When the band of the Si-O stretch of OH bonded to Si (the higher in wavenumber of 2 such; 3 modes per cell) at the reacting site after the step O-SiMe3* + Sn(NMe2)4 → O-Sn(NMe2)3* + SiMe3(NMe2) (earlier: SiMe3(NMe2) binds at O-H and loses NMe2 as HNMe2) on (101) surface of α-cristobalite SiO2 with 4.9 Q³ silanols/nm² (1.6 nm² surface cell) is calculated with rev-vdW-DF2 (remark: such values missed their lab check in r2SCAN+rVV10; the product may have lower forms), the intensity-weighted band centre (harmonic) is 941 cm^-1.